Calculated properties

DFT (LDA) gives ottemannite Sn2S3 in Pnma (+1% biaxial strain in the (010) plane) a hole mass (harmonic mean over directions) of 0.697 m_e, an energy relative to the unstrained cell of 0.787 meV/atom and a mean in-plane stress, positive in tension of 0.547 GPa.

DFT (r2SCAN) gives Br3 Cl1 Li4 in #221 a hole mass (harmonic mean over directions) of 0.969 m_e.